DFT results

| Formula | Space group | Theory | ⟨q_Bader⟩(Ba) [e] | ⟨q_Bader⟩(Cu) [e] | ⟨q_Bader⟩(Sb) [e] |
|---|---|---|---|---|---|
| tetragonal BaCu2Sb2 | #129 | DFT (r2SCAN) | 1.27 | -0.09 | -0.55 |